## Si dangling bond (backed by two Si and one Ge) with added OH near the interface of HfO2/SiO2 on Si0.5Ge0.5(001) strained to Si, 0.6 Å into the Si₀.₅Ge₀.₅ from interface 1, its upper (001) face against SiO₂
DFT-r2SCAN results
remark: one site in one model; the site was built around H, so may be tight; a lower structure may be missing; its depth differs with its charge; not checked against measurements
E_pass with O₂ and H₂ molecules, EF at midgap of Si₀.₅Ge₀.₅, negative means exothermic: -4.15 eV
reaction energy for defect + H₂O → passivated defect + 1/2 H₂ (negative if exothermic), Fermi level at midgap of Si₀.₅Ge₀.₅: -1.67 eV

## amorphous 3:1:1 indium-gallium-zinc oxide, Zn atom (bonded to 4 O; 3.71 Å from the defect) at an O vacancy holding one H (charge +1; as H on metal; the missing O was bonded to 2 In and 2 Zn; nearest metals Zn at 1.9 Å, Zn at 1.9 Å, In at 2.1 Å, In at 2.5 Å and Zn at 3.7 Å)
DFT-r2SCAN results
remark: not checked against measurements; a learned potential made the glass; without the cell's charged background, about 0.2 eV higher per unit of positive charge; with the core hole its sign may differ
ΔEB(Zn 1s, initial state) with respect to the pristine-film Zn average: -0.11 eV
Zn 1s BE shift (initial state only, same atom, defective minus pristine): -0.11 eV

## amorphous 3:1:2 indium-gallium-zinc oxide, In atom (bonded to 6 O; 2.37 Å from the defect) at interstitial H (charge +1; as a hydroxyl; nearest metals In at 2.4 Å, In at 2.4 Å, Ga at 2.4 Å, Zn at 2.6 Å and Zn at 3.2 Å)
DFT-r2SCAN results
remark: not checked against measurements; a learned potential made the glass; without the cell's charged background, about 0.2 eV higher per unit of positive charge; with the core hole its sign may differ
ΔEB(In 1s, initial state) with respect to the pristine-film In average: -0.43 eV
In 1s BE shift (initial state only, same atom, defective minus pristine): 0.05 eV

## single WSe₂ sheet, one impact of a neutral 25 eV Kr atom, incident along the normal, aimed at a point 0.1 Å from the highest W atom, on a line that passes 1.84 Å from Se at the top and 1.87 Å from Se at the top, slab at 0 K, at the moment of the greatest force on the projectile
RPBE on r2SCAN geometries results
remark: not checked against measurements; one trajectory, not a mean
PE vs. resting slab + distant projectile: 15.04 eV

## amorphous In-Zn oxide (In:Zn = 1:5), Zn atom (neighbours O at 1.87 and 1.98 Å; H at 1.75 Å; nearest metal Zn at 2.47 Å; 1.65 Å from the defect) at an O vacancy holding one H (charge 0; as H on metal; the missing O was bonded to 1 In and 3 Zn; nearest metals Zn at 1.7 Å, Zn at 2.0 Å, Zn at 2.2 Å, In at 2.7 Å and Zn at 3.2 Å)
DFT-r2SCAN results
remark: a learned potential made the glass
spin-up minus spin-down s-electron count in the atomic PAW sphere: 0.027 electrons
p-electron spin moment of the atom within its PAW sphere: 0.054 electrons
nd↑ − nd↓ in the atom's PAW sphere: 0.018 electrons

## TiB2 (P6/mmm), In migration by the vacancy mechanism, on Ti's site, paired with a vacancy of Ti
DFT-r2SCAN results
Bader charge on In at the saddle point: 0.99 e
magnetic moment of In at the transition state: 0 μ_B
relaxation volume at the saddle point: 10.9 Å³
shortest In–B separation in the transition-state geometry: 2.37 Å
shortest In–Ti separation in the transition-state geometry: 2.63 Å

## aluminum nitride, substitutional Zn impurity at the Al site next to a substitutional Mg impurity at the Al site (Zn_Al–Mg_Al), charge 0, spin 1, about Cs symmetry, nucleus: Zn with 4 N at 1.93 to 2.13 Å, part of the defect, 2.06 Å from the atom with the most spin
r2SCAN on HSE06 geometries results
zinc-67 nuclear quadrupole coupling constant (NQCC): -36.5 MHz
Voronoi spin population of the atom: 0.112 electrons

## H-saturated 3C-SiC(001) (2×1) surface, reaction SiHCl(g) + H* → SiH2Cl* (insertion in a surface bond) at a surface Si atom, in-plane supercell area 1.52 nm²
r2SCAN+rVV10 results
d(Si–Si) at the TS (bond formed): 2.38 Å
d(Si–H) at the TS (bond formed): 1.67 Å
R(Si-H) in the transition-state geometry, bond broken: 1.73 Å
lower bound on ν‡ (imaginary mode, absolute value): 293 cm-1

## monoclinic ZrO2 (P21/c), interstitial C, net spin 0 μB at charge +2 and 1 μB at charge +1
DFT-r2SCAN results
remark: one charge is never the lowest (negative U)
generalized coordinate change ΔQ, charge states +2/+1: 2.16 amu^½ Å
largest shift in atomic position between the relaxed +2 and +1 charge states: 0.17 Å

## unsupported (1̄11) nanosheet comprising 6 cationic layers of m-Hf₀.₅Zr₀.₅O₂ (P21/c), alternating Hf and Zr planes, bare slab, 1 Ba replacing Hf plus 1 O vacancy per 44 Å² in-plane cell, dopants in the topmost cation layer
r2SCAN+rVV10 results
remark: this method missed its lab check
ΔE(Ba, middle → segregated site), negative if favorable: -3.058 eV per Ba

## fluorinated monoclinic HfO₂(1̄11) at a coverage of 18.3 F nm⁻², one impact of a neutral 25 eV He atom, normal incidence, impact parameter 1.14 Å to F (1.0 Å above the top) and 1.30 Å to Hf (0.5 Å below the top), slab at 0 K
r2SCAN molecular dynamics results
remark: the total energy wasn't well conserved; the slab is thin for this impact; one trajectory, not a mean
kinetic energy of the remaining atoms at the end of the simulation (314 fs): 5.09 eV
ΔPE at the last time step (314 fs): 7.06 eV
final energy loss to the surrounding solid through damping after 314 fs: 13.52 eV

## reaction Rh(C2H4)(Cp)* → Rh(C2H4)* + (Cp)* on Rh(100)
harmonic transition-state theory on optB88-vdW//rev-vdW-DF2 results
remark: the same calculation in rev-vdW-DF2 missed its lab check on barriers; the barrier may be far too high, as the path may not begin at the reactant's lowest pose
log10 of the reverse rate coefficient in s⁻¹ per surface site at 300 °C, for unit coverages of the reacting species: 3.6

## amorphous In-Ga-Zn oxide (In:Ga:Zn = 2:3:1), O atom (bonded to 2 In and 2 Ga; 3.32 Å from the defect) at interstitial H (charge +1; as a hydroxyl; nearest metals Ga at 2.6 Å, In at 2.7 Å, In at 2.7 Å, Zn at 3.2 Å and Ga at 3.2 Å)
HSE06 on r2SCAN geometries results
remark: such values missed their lab check; a learned potential made the glass; includes a lasting rearrangement of the glass
¹⁷O quadrupole coupling C_Q (eQV_zz/h): 3.00 MHz

## Ir(111)-(2×2) with 0.25 ML of O in fcc sites, O atom (bonded to C; O-C 1.14 Å; one of 4 alike) of intact adsorbed dicobalt hexacarbonyl tert-butylacetylene, θ = 0.98 nm⁻²
r2SCAN+rVV10 results
remark: at best metastable, as a reacted form is lower
Δz above the uppermost heavy atom of the adsorbate-free surface: 4.1 Å

## amorphous indium gallium oxide with an atomic In:Ga ratio of 1:5, O atom (bonded to 3 Ga; 2.29 Å from the defect) at an O vacancy (charge 0; the missing O was bonded to 3 Ga; nearest metals Ga at 1.4 Å, Ga at 1.7 Å, Ga at 2.8 Å, Ga at 3.1 Å and Ga at 3.3 Å)
DFT-r2SCAN results
remark: such values missed their lab check; a learned potential made the glass; includes a lasting rearrangement of the glass
¹⁷O quadrupole coupling C_Q (eQV_zz/h): 4.49 MHz
asymmetry parameter η of the electric field gradient tensor: 0.62

## O-terminated TiN(111) (1 ML of O on the sites of the next N layer, with H on one third of the O atoms), C atom (in CHF2; bonded to H and 2 F, and to O of the surface) of reacted CF2 (turned into CHF2 (with H from the slab, on O)), θ = 1.08 nm⁻²
r2SCAN ΔSCF on r2SCAN+rVV10 geometries results
remark: not checked against measurements; an idealized termination; other products may be lower
shift in C 1s core ionisation energy (binding energy plus adsorbate-free surface work function) relative to carbon attached to 2 F in CF₂ gas: -3.20 eV
carbon 1s chemical shift (initial-state part, relative to carbon bonded to 2 F in CF₂ vapour, after adding the work function of the surface without adsorbates): 0.23 eV
final-state (FS) term of the C 1s CLS (ref. C bound to 2 F in CF₂ gas, adsorbate-free surface WF added): -3.43 eV

## OsAl (Pm-3m), V migration by the vacancy mechanism, on Al's site, paired with a vacancy of Al
DFT-r2SCAN results
remark: not checked against measurements; a lower, disordered structure isn't counted; activation energies built on it missed their lab check
migration energy for three-dimensional diffusion: 4.90 eV
highest saddle-point energy for solute jumps, relative to the most stable solute–vacancy pair: 4.90 eV

## antipolar orthorhombic (Pbca) ZrO2 with Sr on 6.25% of the cation sites and compensating vacancies on 3.12% of the O sites, clamped to the polar phase's (111) plane at +2% biaxial strain, in its own lowest orientation, one quasi-random Zr30Sr2O62 cell
r2SCAN+rVV10 results
remark: not checked against measurements
energy relative to the monoclinic film: -26.2 meV per formula unit

## gas-phase reaction RuHCl₃ + H₂ → RuH₂Cl₂ + HCl
CCSD(T)//ωB97X-D3(BJ) results
remark: the same calculation in ωB97M-V missed its lab check on activation energies; a ground state's spin is unsure; its basis overbinds saddles with such heavy atoms, so the barrier is probably too low
activation enthalpy at 298 K relative to the separated reactants on the singlet surface: 56.6 kJ mol⁻¹

## gallium nitride, substitutional Fe impurity at the Ga site next to a substitutional Ca impurity at the Ga site (Fe_Ga–Ca_Ga), charge -1, spin 5/2, about Cs symmetry, nucleus: Ca with 4 N at 2.22 to 2.24 Å, part of the defect, 3.17 Å from the atom with the most spin
PBEsol on HSE06 geometries results
remark: the isotropic part lacks core polarization
isotropic hyperfine coupling constant a_iso of ⁴³Ca: -0.96 MHz
anisotropic ⁴³Ca hyperfine constant b (A∥ = a + 2b): -0.22 MHz

## the gas-phase abstraction Pt(MeCp)(CH3)3 + F → Pt(cyclo[C(CH2)CHCHCHCH])(CH3)3 + HF
ωB97X-D3(BJ) results
length of the first reactant's carbon–hydrogen bond undergoing reaction: 1.10 Å
first-reactant Mayer bond order for the C–H bond that undergoes reaction: 0.95
Hirshfeld partial charge on the Pt atom of the first reactant: 0.49 e
reaction-centre C charge in the first reactant by Hirshfeld partitioning: -0.11 e

## cobalt aluminide (Pm3̄m, cubic), C atoms randomly occupying interstitial sites, concentration of 11.8 per 100 lattice sites, magnetic moments initialized parallel
DFT-PBEsol results
remark: a cell changed shape, which a film might not allow; not fully relaxed
density ρ: 5.91 g/cm3
volume change relative to the perfect crystal with the same number of lattice sites (uncertainty at least 0.5 percentage points): 11.1 %

## SiH₃Cl* → SiH₃* + Cl* on the Si-terminated NbSi₂(101̄2) surface with 7.8 CH₃O/nm² preadsorbed, slab cell with a surface area of 1.53 nm²
r2SCAN+rVV10//rev-vdW-DF2 results
remark: the same calculation in rev-vdW-DF2 missed its lab check on clean surfaces' barriers; the surface itself rearranges; the layer rearranges into a higher form than its reference, and a lower one may exist; the saddle has no imaginary mode on a rigid slab; the barrier may be too low, as DFT didn't follow the whole path
reverse reaction barrier with respect to separately adsorbed products: 1.51 eV

## Ru₂Al₃ (I4/mmm, tetragonal), Mg diffusion by exchange with a vacancy, substitutional on the Al site, paired with V_Al
RPBE on r2SCAN geometries results
remark: the same calculation in r2SCAN missed its lab check; an upper bound
Ea for diffusion at constant cv: 0.86 eV